First-principles data

gaseous Ir4F20 in the saturated vapor over solid Ir4F20, molecular crystal, space group P21/c, 2 formula units per primitive cell, hypothetical packing copied from the Rh analogue
functional: r2SCAN+rVV10//rev-vdW-DF2
remark: the same calculation in rev-vdW-DF2 missed its lab check on differences between like compounds; melting and decomposition are ignored; the crystal's vibrations may need more k-points
gas-phase mole fraction at the 1 Torr saturation temperature: 1

gaseous GaCl2H in the saturated vapor over solid Ga2Cl4H2, molecular crystal, space group C2/c, 2 formula units per primitive cell
functional: r2SCAN+rVV10//rev-vdW-DF2
remark: the same calculation in rev-vdW-DF2 missed its lab check on differences between like compounds; melting and decomposition are ignored; a very soft mode may overstate the entropy and pressure
gas-phase mole fraction at the 1 Torr saturation temperature: 0.00075

gaseous ZnC12H29N3O in the saturated vapor over solid Zn2(C10H24N3O)2(Et)2 (C10H24N3O has SMILES CN(C)CC([O-])(CN(C)C)CN(C)C), molecular solid, space group: P1̄, formula units per primitive cell: 1
functional: r2SCAN+rVV10//rev-vdW-DF2
remark: the same calculation in rev-vdW-DF2 missed its lab check on differences between like compounds; melting and decomposition are ignored
gas-phase mole fraction at the 1 Torr saturation temperature: 0.99

gaseous GaC4H13N2 in the saturated vapor over solid Ga2(C2H7N2)2(Me)4 (C2H7N2 has SMILES CN(C)[NH-]), molecular solid, space group: P1̄, formula units per primitive cell: 1
functional: rev-vdW-DF2
remark: this method missed its lab check on differences between like compounds; melting and decomposition are ignored; this method overstates metal-organics' vapor pressures, on average over tenfold; this functional's sublimation energies depend on the pseudopotentials
gas-phase mole fraction at the 1 Torr saturation temperature: 1.2e-05

gaseous GaC4Cl2H10N in the saturated vapor over solid Ga2(NHtBu)2Cl4, molecular crystal in the P21/c structure, primitive cell of 2 formula units
functional: r2SCAN+rVV10//rev-vdW-DF2
remark: the same calculation in rev-vdW-DF2 missed its lab check on differences between like compounds; melting and decomposition are ignored; a very soft mode may overstate the entropy and pressure
gas-phase mole fraction at the 1 Torr saturation temperature: 3.6e-08

gaseous MoC4F6O4 in the saturated vapor over solid Mo2(O2CCF3)4, molecular solid, space group: P1̄, formula units per primitive cell: 1
functional: PBE0-D4//rev-vdW-DF2
remark: the same calculation in rev-vdW-DF2 missed its lab check on differences between like compounds; melting and decomposition are ignored; this method overstates metal-organics' vapor pressures, on average over tenfold; a very soft mode may overstate the entropy and pressure
gas-phase mole fraction at the 1 Torr saturation temperature: 2.2e-26

gaseous Ta2(OiPr)8(OMe)2 in the saturated vapor over solid Ta2(OiPr)8(OMe)2, molecular solid, space group: P1̄, formula units per primitive cell: 1
functional: r2SCAN+rVV10//rev-vdW-DF2
remark: the same calculation in rev-vdW-DF2 missed its lab check on differences between like compounds; melting and decomposition are ignored; a very soft mode may overstate the entropy and pressure
gas-phase mole fraction at the 1 Torr saturation temperature: 0.099

gaseous Bi2I6 in the saturated vapor over solid BiI3, structure: layered, space group: R3̄, formula units per primitive cell: 2
functional: r2SCAN+rVV10//rev-vdW-DF2
remark: the same calculation in rev-vdW-DF2 missed its lab check on differences between like compounds; melting and decomposition are ignored
gas-phase mole fraction at the 1 Torr saturation temperature: 1.5e-05

gaseous NbCl4F in the saturated vapor over solid Nb4Cl16F4, molecular solid, space group: P1̄, formula units per primitive cell: 1
functional: r2SCAN-D4//rev-vdW-DF2
remark: the same calculation in rev-vdW-DF2 missed its lab check on differences between like compounds; melting and decomposition are ignored
gas-phase mole fraction at the 1 Torr saturation temperature: 1

gaseous W2F8S2 in the saturated vapor over solid WSF4, chain structure, space group Pca21, 8 formula units per primitive cell
functional: r2SCAN-D4//rev-vdW-DF2
remark: the same calculation in rev-vdW-DF2 missed its lab check on differences between like compounds; melting and decomposition are ignored
gas-phase mole fraction at the 1 Torr saturation temperature: 0.0024

gaseous Zn2(C6H12NS2)4 in the saturated vapor over solid Zn2(C6H12NS2)4 (C6H12NS2 has SMILES CCN(C(=S)[S-])C(C)C), molecular crystal, space group P21/c, 2 formula units per primitive cell
functional: r2SCAN+rVV10//rev-vdW-DF2
remark: the same calculation in rev-vdW-DF2 missed its lab check on differences between like compounds; melting and decomposition are ignored
gas-phase mole fraction at the 1 Torr saturation temperature: 2.1e-07

gaseous CuC3F5O2 in the saturated vapor over solid Cu4(C3F5O2)4 (C3F5O2 has SMILES O=C([O-])C(F)(F)C(F)(F)F), molecular crystal in P1̄ with Z = 2 in the primitive cell, ordered approximant of a disordered structure
functional: PBE0-D4//rev-vdW-DF2
remark: the same calculation in rev-vdW-DF2 missed its lab check on differences between like compounds; melting and decomposition are ignored; this method overstates metal-organics' vapor pressures, on average over tenfold; the crystal's bond lengths may be wrong, to judge by measurements; a very soft mode may overstate the entropy and pressure
gas-phase mole fraction at the 1 Torr saturation temperature: 1.3e-15

gaseous ZrC10H30N6Si in the saturated vapor over solid Zr2(C6H18N4Si)2(NMe2)4 (C6H18N4Si has SMILES CN(C)[Si]([N-2])(N(C)C)N(C)C), molecular crystal in the C2/c structure, primitive cell of 2 formula units
functional: r2SCAN-D4//rev-vdW-DF2
remark: the same calculation in rev-vdW-DF2 missed its lab check on differences between like compounds; melting and decomposition are ignored; this method overstates metal-organics' vapor pressures, on average over tenfold
gas-phase mole fraction at the 1 Torr saturation temperature: 5.3e-16

gaseous W2Cl10 in the saturated vapor over solid W2Cl10, hypothetical P1̄ molecular crystal with the packing of its Mo counterpart, primitive cell with Z = 1
functional: r2SCAN+rVV10//rev-vdW-DF2
remark: the same calculation in rev-vdW-DF2 missed its lab check on differences between like compounds; melting and decomposition are ignored; the crystal's vibrations may need more k-points; the crystal's electronic state is unsure
gas-phase mole fraction at the 1 Torr saturation temperature: 0.0019

gaseous Al2Br6 in the saturated vapor over solid Al2Br6, molecular crystal in the P21/c structure, primitive cell of 2 formula units
functional: r2SCAN-D4//rev-vdW-DF2
remark: the same calculation in rev-vdW-DF2 missed its lab check on differences between like compounds; melting and decomposition are ignored; a very soft mode may overstate the entropy and pressure
gas-phase mole fraction at the 1 Torr saturation temperature: 1

gaseous AlC6H16N in the saturated vapor over solid Al2(NiPr2)2H4, molecular crystal in the C2/c structure, primitive cell of 2 formula units
functional: PBE0-D4//rev-vdW-DF2
remark: the same calculation in rev-vdW-DF2 missed its lab check on differences between like compounds; melting and decomposition are ignored; this method overstates metal-organics' vapor pressures, on average over tenfold; a very soft mode may overstate the entropy and pressure
gas-phase mole fraction at the 1 Torr saturation temperature: 4.2e-07

gaseous ZnC8H19NO in the saturated vapor over solid Zn2(C6H14NO)2(Et)2 (C6H14NO has SMILES CC([O-])CCN(C)C), molecular crystal in the P1̄ structure, primitive cell of 2 formula units
functional: PBE0-D4//rev-vdW-DF2
remark: the same calculation in rev-vdW-DF2 missed its lab check on differences between like compounds; melting and decomposition are ignored; this method overstates metal-organics' vapor pressures, on average over tenfold; the volume may be wrong, to judge by measurements
gas-phase mole fraction at the 1 Torr saturation temperature: 1.4e-05

gaseous GaAsC12H28 in the saturated vapor over solid Ga2(C8H18As)2(Et)4 (C8H18As has SMILES CC(C)(C)[As-]C(C)(C)C), molecular crystal, space group P2/c, 2 formula units per primitive cell, hypothetical packing copied from the In analogue
functional: r2SCAN+rVV10//rev-vdW-DF2
remark: the same calculation in rev-vdW-DF2 missed its lab check on differences between like compounds; melting and decomposition are ignored
gas-phase mole fraction at the 1 Torr saturation temperature: 0.22

gaseous CdC10H20N2S4 in the saturated vapor over solid Cd2(S2CNEt2)4, molecular crystal in the P21/c structure, primitive cell of 2 formula units
functional: PBE0-D4//rev-vdW-DF2
remark: the same calculation in rev-vdW-DF2 missed its lab check on differences between like compounds; melting and decomposition are ignored; this method overstates metal-organics' vapor pressures, on average over tenfold
gas-phase mole fraction at the 1 Torr saturation temperature: 1

gaseous Zn2(C10H24N3O)2(Me)2 in the saturated vapor over solid Zn2(C10H24N3O)2(Me)2 (C10H24N3O has SMILES CN(C)CC([O-])(CN(C)C)CN(C)C), molecular crystal in the P21/c structure, primitive cell of 2 formula units
functional: r2SCAN-D4//rev-vdW-DF2
remark: the same calculation in rev-vdW-DF2 missed its lab check on differences between like compounds; melting and decomposition are ignored; this method overstates metal-organics' vapor pressures, on average over tenfold
gas-phase mole fraction at the 1 Torr saturation temperature: 0.98

gaseous Al2(C7H13N2)2(Me)4 in the saturated vapor over solid Al2(C7H13N2)2(Me)4 (C7H13N2 has SMILES CC(C)[N-]C1=NCCC1), molecular crystal, space group P21/c, 2 formula units per primitive cell
functional: PBE0-D4//rev-vdW-DF2
remark: the same calculation in rev-vdW-DF2 missed its lab check on differences between like compounds; melting and decomposition are ignored; this method overstates metal-organics' vapor pressures, on average over tenfold
gas-phase mole fraction at the 1 Torr saturation temperature: 0.025

gaseous Ga2(dmae)2(Me)4 in the saturated vapor over solid Ga2(dmae)2(Me)4, molecular crystal, space group Pna21, hypothetical packing copied from the In analogue
functional: PBE0-D4//rev-vdW-DF2
remark: the same calculation in rev-vdW-DF2 missed its lab check on differences between like compounds; melting and decomposition are ignored; this method overstates metal-organics' vapor pressures, on average over tenfold
gas-phase mole fraction at the 1 Torr saturation temperature: 0.97

gaseous AlC12H27O3 in the saturated vapor over solid Al2(OtBu)6, molecular crystal, space group P-1, 1 formula unit per primitive cell, hypothetical packing copied from the In analogue, an ordered model of a disordered crystal
functional: r2SCAN-D4//rev-vdW-DF2
remark: the same calculation in rev-vdW-DF2 missed its lab check on differences between like compounds; melting and decomposition are ignored; this method overstates metal-organics' vapor pressures, on average over tenfold
gas-phase mole fraction at the 1 Torr saturation temperature: 1.7e-13

gaseous Ti2(C6H18N4Si)2(NMe2)4 in the saturated vapor over solid Ti2(C6H18N4Si)2(NMe2)4 (C6H18N4Si has SMILES CN(C)[Si]([N-2])(N(C)C)N(C)C), molecular solid, space group: P1̄, formula units per primitive cell: 1
functional: r2SCAN+rVV10//rev-vdW-DF2
remark: the same calculation in rev-vdW-DF2 missed its lab check on differences between like compounds; melting and decomposition are ignored
gas-phase mole fraction at the 1 Torr saturation temperature: 1